Computed values

According to B2GP-PLYP-D3(BJ)//ωB97X-D3(BJ), the gas-phase ion-pair formation e⁻ + SnMe(NH2) → SnMe⁺ + NH2⁻ + e⁻ (remark: not checked against measurements) has a reaction threshold energy from thermochemistry at 0 K of 9.31 eV.
According to B2GP-PLYP-D3(BJ)//ωB97X-D3(BJ), the Ru(CO)3(PH3)⁺ + CO + 2e⁻ channel in electron ionization of gas-phase Ru(CO)4(PH3) (remark: not checked against measurements) has a reaction threshold energy from thermochemistry at 0 K of 8.73 eV.
At the r2SCAN-D4//ωB97X-D3(BJ) level, the gas-phase dissociative ionization e⁻ + Ge2H4 → GeH2⁺ (as loosely held pieces) + GeH2 + 2 e⁻ (parent molecule: digermene) (remark: not checked against measurements) shows a reaction threshold energy from thermochemistry at 0 K of 11.02 eV.
According to B2GP-PLYP-D3(BJ)//ωB97X-D3(BJ), the gas-phase DEA pathway of Y(NH2)3 with Y(NH2)2⁻ as the ionic fragment and NH2 as the neutral fragment (remark: not checked against measurements) has a reaction threshold energy from thermochemistry at 0 K of 3.38 eV.
According to PBE0-D3(BJ)//ωB97X-D3(BJ), the gas-phase DEA reaction SnCl(OH)3 + e⁻ → Sn(OH)3 + Cl⁻ (remark: not checked against measurements) has a reaction threshold energy from thermochemistry at 0 K of 0.15 eV.
At the PBE0-D3(BJ)//ωB97X-D3(BJ) level, the EI fragmentation pathway BiH + e⁻ → Bi⁺ + H + 2e⁻ (gas phase) (remark: not checked against measurements; an atom's spin-orbit lowering may be too small) shows a reaction threshold energy from thermochemistry at 0 K of 9.54 eV.
At the B2GP-PLYP-D3(BJ)//ωB97X-D3(BJ) level, the gas-phase DEA reaction IrHF + e⁻ → IrH + F⁻ (remark: not checked against measurements; a ground state's spin is unsure) shows a reaction threshold energy from thermochemistry at 0 K of 0.51 eV.
At the r2SCAN-D4//ωB97X-D3(BJ) level, the gas-phase dissociative ionization e⁻ + In(OH) → In + OH⁺ + 2 e⁻ (remark: not checked against measurements) shows a reaction threshold energy from thermochemistry at 0 K of 16.96 eV.